DFT results

formula & space group & theory & energy of formation [eV per atom] \\
\hline
tetragonal nickel monocarbide (NiC) & P4/mbm & r2SCAN & 0.54 \\